## Li2Pd3Ag (P-3m1)
r2SCAN results
phonon contribution to the resistivity at T = 300 K along the best-conducting axis: 3.13 μΩ-cm
electrical resistivity anisotropy ratio (max/min): 4.33
phonon-limited resistivity at 77 K from the Ziman formula (r2SCAN): 0.69 μΩ-cm
phonon-limited temperature coefficient of resistivity α (r2SCAN, 300 K): 0.363 % per K
τ_Drude (300 K, r2SCAN): 31.9 fs
r2SCAN plasma frequency: 6.04 eV

## cubic ScTiRhPd (F4̄3m)
r2SCAN results
ΔEf: -0.76 eV atom⁻¹